First-principles data

Calculations on PdRh2Se4 (space group C2/m) with HSE06 hybrid DFT yield a calculated band gap of 0.00 eV.
Calculations on CsBaNbO4 (space group P2_1/m) with r2SCAN+rVV10 yield a Ba quadrupolar coupling constant C_Q (absolute value) of 38.0 MHz, a highest nuclear quadrupole resonance frequency of barium of 19.6 MHz, an electric field gradient V_zz at Nb of -8.23 ×10²¹ V/m², an asymmetry parameter η of the Nb EFG tensor of 0.03, a Nb quadrupolar coupling constant C_Q (absolute value) of 63.7 MHz and a highest nuclear quadrupole resonance frequency of niobium of 10.6 MHz.
With r2SCAN meta-GGA, we obtain for ErAu4 (space group I4/m) a CIE 1976 lightness of 82, a CIE a* of -2, a b* of 3 and a chroma C* of 4.
Calculations on Ra2NiPoO6 (space group R-3m) with r2SCAN meta-GGA yield an average spin moment per Ni atom including induced moments of 1.87 μ_B.
With r2SCAN+rVV10, we obtain for CrCl2F4 (space group C2/m) a transport spin polarization of 5 %.
With r2SCAN+U shifted to the HSE06 gap, we obtain for Na4ZnMnO6 (space group C2) a calculated E_onset − E_g of 0.17 eV, a direct absorption edge (α = 10 μm⁻¹) of 0.97 eV, a linear absorption coefficient (direct transitions, 589 nm) of 31 per μm and an ideal solar conversion efficiency of a 0.5 micron thick PV cell without phonon-assisted absorption of 22.7 %.
With r2SCAN+U, we obtain for MgTi2O4 (space group Imma) a magnetic moment per atom of 0.00 μB/atom.
Calculations on Cs3GaBi2 (space group Ibam) with r2SCAN+rVV10 yield a 5p orbital population per Cs atom (occupied states) of 6.0, an occupied Cs 5p band centre relative to the VBM of -9.87 eV, a 4s orbital population per Ga atom (occupied states) of 1.2, an occupied Ga 4s band centre relative to the VBM of -5.64 eV, a 4p orbital population per Ga atom (occupied states) of 2.0 and a 6s orbital population per Bi atom (occupied states) of 1.7.